{"formula": "Co2ErZr", "sg": "#123", "xc": "PBEsol+U", "net magnetic moment μ [μB/atom]": 1.0}
{"formula": "CeRbS2", "sg": "#166", "case": "+4.5% shear, axes [11-20] and [0001]", "xc": "HSE06 hybrid DFT", "net magnetic moment μ [μB/atom]": 0.2}
{"formula": "IrCoAl2", "sg": "P4/mmm", "xc": "r2SCAN+SOC", "net magnetic moment μ [μB/atom]": 0.1}
{"formula": "Ni", "sg": "Fm-3m", "case": "-1.5% uniaxial strain along [111]", "measured": "unstrained Ni (fcc, Fm-3m): saturation moment per atom = 0.616 μB (ground state, T = 0)", "xc": "TPSS", "net magnetic moment μ [μB/atom]": 0.6}